DFT results

We ran DFT-PBEsol on Sr2Sc2Bi2S (I4/mmm) and found that its frequency of the lowest Γ-point optical mode (negative values denote imaginary frequencies) is 50.08 cm-1.
We ran EAM (force field) on PtPd₂Al (I4/mcm) (remark: doubtful) and found that its frequency of the lowest Γ-point optical mode (negative values denote imaginary frequencies) is 108.8 cm-1.
We ran rigid-ion Morse (force field) on Al₂GeO₅ (Cmcm) (remark: doubtful: it relaxed to a cell whose proportions differ from the given one's by over 8%) and found that its frequency of the lowest Γ-point optical mode (negative values denote imaginary frequencies) is 100.7 cm-1.
When InBiO₄ (Cmmm) is calculated with DFT-PBEsol, the frequency of the lowest Γ-point optical mode (negative values denote imaginary frequencies) is 58.14 cm-1.
We ran DFT-PBEsol on Cd₂HgSe₂Te (Cm) and found that its frequency of the lowest Γ-point optical mode (negative values denote imaginary frequencies) is 26.78 cm-1.
When ordered Hf₀.₅Ti₀.₅Si₂ (Pmma) is calculated with DFT-PBEsol, the frequency of the lowest Γ-point optical mode (negative values denote imaginary frequencies) is 92.97 cm-1.
When Cs₅AgBr₄ (I4/mmm) is calculated with PET-OMat-S (machine-learned potential), the frequency of the lowest Γ-point optical mode (negative values denote imaginary frequencies) is 13.26 cm-1.
When W₂RuPt (I4/mmm) is calculated with DFT-PBEsol, the frequency of the lowest Γ-point optical mode (negative values denote imaginary frequencies) is 129.3 cm-1.
We ran DFT-PBEsol on YInGaN₃ (P2₁) and found that its frequency of the lowest Γ-point optical mode (negative values denote imaginary frequencies) is 106.9 cm-1.
When WNi₃ (P6₃/mmc) is calculated with MACE-MPA-0 (machine-learned potential), the frequency of the lowest Γ-point optical mode (negative values denote imaginary frequencies) is 79.79 cm-1.
We ran MACE-MPA-0 (machine-learned potential) on MgZrSn (P4/nmm) and found that its frequency of the lowest Γ-point optical mode (negative values denote imaginary frequencies) is 54.81 cm-1.
When ordered InP₀.₅Sb₀.₅ (P3̄m1) is calculated with PET-OMat-S (machine-learned potential), the frequency of the lowest Γ-point optical mode (negative values denote imaginary frequencies) is 24.99 cm-1.